DFT results

[r²SCAN] ZnY3N (Pm-3m): shortest Y–N distance = 2.38 angstrom, shortest Y–Zn distance = 3.37 angstrom
[r2SCAN+rVV10] CaP15 (P-1): shortest P–P distance = 2.18 angstrom, shortest Ca–P distance = 2.93 angstrom
[r²SCAN] SmBaLiS3 (Pnma): shortest Li–S distance = 2.39 angstrom, shortest Sm–S distance = 2.79 angstrom, shortest Ba–S distance = 3.18 angstrom
[r²SCAN] BaIn6Ge2 (P4/mmm): shortest Ge–Ge distance = 2.54 angstrom, shortest In–Ge distance = 2.97 angstrom, shortest In–In distance = 3.28 angstrom, shortest Ba–Ge distance = 3.52 angstrom
[r²SCAN] Ti4MnRh5 (P4/mmm): shortest Ti–Rh distance = 2.61 angstrom, shortest Mn–Rh distance = 2.70 angstrom
[r²SCAN] AuRu2La6 (C2/m): shortest La–Ru distance = 2.40 angstrom, shortest La–Au distance = 3.06 angstrom
[r2SCAN+rVV10] antimony (Sb) (Pm-3m): shortest Sb–Sb distance = 3.07 angstrom
[r²SCAN] InZnNd (P6_3/mmc): shortest Zn–In distance = 2.70 angstrom, shortest Nd–Zn distance = 3.32 angstrom
[r²SCAN] SnMnZnSe4 (Imma): shortest Zn–Se distance = 2.44 angstrom, shortest Mn–Se distance = 2.64 angstrom, shortest Sn–Se distance = 2.71 angstrom
[r²SCAN] Au2NiCa8 (C2/m): shortest Ca–Ni distance = 2.72 angstrom, shortest Ca–Au distance = 2.96 angstrom
[r²SCAN] Ba2NiZn6 (P-3m1): shortest Ni–Zn distance = 2.41 angstrom, shortest Ba–Zn distance = 3.40 angstrom
[r²SCAN] AlAgMg6 (I4/mmm): shortest Mg–Ag distance = 2.91 angstrom, shortest Mg–Al distance = 2.91 angstrom, shortest Mg–Mg distance = 3.13 angstrom
[r²SCAN] Li3Ca2PaS6 (C2/m): shortest Li–S distance = 2.63 angstrom, shortest Pa–S distance = 2.65 angstrom, shortest Ca–S distance = 2.80 angstrom
[r2SCAN+U] FeMn2F8 (I-42m): shortest Fe–F distance = 1.88 angstrom, shortest Mn–F distance = 1.95 angstrom
[r²SCAN] PtRh2Mg3Y2La (Amm2): shortest Mg–Pt distance = 2.66 angstrom, shortest Mg–Rh distance = 2.79 angstrom, shortest La–Rh distance = 2.98 angstrom, shortest Y–Rh distance = 2.99 angstrom
[r²SCAN] In2AgLiS4 (I-42m): shortest Li–S distance = 2.42 angstrom, shortest In–S distance = 2.48 angstrom, shortest Ag–S distance = 2.55 angstrom
[r²SCAN] Y2Pd8As (P4/mmm): shortest Pd–As distance = 2.51 angstrom, shortest Y–Pd distance = 2.87 angstrom, shortest Pd–Pd distance = 2.89 angstrom
[r²SCAN] GaZn2Rh3 (P4/mmm): shortest Rh–Ga distance = 2.57 angstrom, shortest Rh–Zn distance = 2.57 angstrom
[r²SCAN] Hf5ZrN4 (C2/m): shortest Hf–N distance = 2.23 angstrom, shortest Zr–N distance = 2.25 angstrom
[r²SCAN] Sc2CoSn6 (Cmmm): shortest Co–Sn distance = 2.64 angstrom, shortest Sn–Sn distance = 2.92 angstrom, shortest Sc–Sn distance = 3.06 angstrom
[r2SCAN+U] NbU3Rb2O12 (C2/m): shortest Nb–O distance = 1.98 angstrom, shortest U–O distance = 2.06 angstrom, shortest Rb–O distance = 3.07 angstrom
[r2SCAN+rVV10] Y4TeSe3 (Pm-3m): shortest Y–Se distance = 2.93 angstrom, shortest Y–Te distance = 2.93 angstrom
[r2SCAN+rVV10] FrSeO2Cl (P2_1/m): shortest Se–O distance = 1.64 angstrom, shortest Se–Cl distance = 2.56 angstrom, shortest Fr–O distance = 3.21 angstrom
[r²SCAN] PuTlF4 (P4/mmm): shortest Pu–F distance = 2.40 angstrom, shortest Tl–F distance = 2.83 angstrom
[r²SCAN] Ga9Ir3Y2 (Cmcm): shortest Ir–Ga distance = 2.56 angstrom, shortest Y–Ga distance = 2.99 angstrom
[r2SCAN+rVV10] Ti2CrNa3Te6 (C2/m): shortest Cr–Te distance = 2.78 angstrom, shortest Ti–Te distance = 2.82 angstrom, shortest Na–Te distance = 3.14 angstrom
[r²SCAN] RhNbGe (F-43m): shortest Nb–Rh distance = 2.57 angstrom, shortest Rh–Ge distance = 2.57 angstrom
[r²SCAN] In5Y6Li (Cmmm): shortest Y–In distance = 3.14 angstrom, shortest Li–Y distance = 3.25 angstrom
[r²SCAN] TaCu2LaRa2O8 (P4/mmm): shortest Ta–O distance = 1.97 angstrom, shortest Cu–O distance = 2.00 angstrom, shortest La–O distance = 2.53 angstrom, shortest Ra–O distance = 2.86 angstrom
[r²SCAN] PdSrP6 (C2/m): shortest P–P distance = 2.23 angstrom, shortest Pd–P distance = 2.39 angstrom, shortest Sr–Pd distance = 3.08 angstrom
[r²SCAN] AlGa2Mg3 (Ibam): shortest Ga–Al distance = 2.68 angstrom, shortest Mg–Ga distance = 2.74 angstrom
[r²SCAN] Pt2NiMg8 (Immm): shortest Mg–Pt distance = 2.74 angstrom, shortest Mg–Ni distance = 2.76 angstrom